* Ba2BiTaO6 (barium bismuth tantalum oxide) (Pmm2): DFT (PBE) (remark: doubtful) electron effective mass m* 1.18 m_0
* BeSc2P2S (P-6m2): DFT (PBE) electron effective mass m* 0.62 m_0
* ordered W0.25Mo0.75Te2 (Imm2), +2% (010) biaxial strain, out-of-plane dimension fixed: r2SCAN+rVV10 electron effective mass m* 0.78 m_0
* CsBa2PI2 (P-6m2): optB86b-vdW electron effective mass m* 0.40 m_0
* ZrSiC2 (P3m1): PW91 (remark: doubtful) electron effective mass m* 0.52 m_0
* C5Si (P3m1), (0001) biaxial strain, ε = -0.75%: DFT (PBEsol) electron effective mass m* 0.41 m_0
* ordered Na0.75Li0.25S (P-3m1), (0001) biaxial strain, ε = +1.2%: vdW-DF-cx electron effective mass m* 0.79 m_0
* Ba2In2O5 (Ima2), +1% uniaxial strain along [100]: WC electron effective mass m* 0.24 m_0
* Ba2ZrPbO6 (barium zirconium lead oxide) (Fm-3m): PBE+rVV10L electron effective mass m* 0.37 m_0
* GaAl2B3N6 (P3m1): mBJ electron effective mass m* 0.70 m_0
* TaSbO5 (P2/m): DFT (PBEsol) electron effective mass m* 0.29 m_0
* ordered AlSb0.75As0.25 (P3m1): DFT (PBE) (remark: doubtful: the gap is so narrow that the bands may be inverted) electron effective mass m* 0.09 m_0
* La3YO6 (lanthanum yttrium oxide) (Pm): SCAN electron effective mass m* 1.26 m_0
* SnSi5C6 (C2), at 20 GPa: r2SCAN meta-GGA electron effective mass m* 0.29 m_0
* chromium thiobromide, two-dimensional crystal: DFT (PBE) (remark: doubtful) electron effective mass m* 0.35 m_0
* ordered Ge0.5Si0.5O2 (C2), at 12 gigapascals: r2SCAN+D3(BJ) electron effective mass m* 0.51 m_0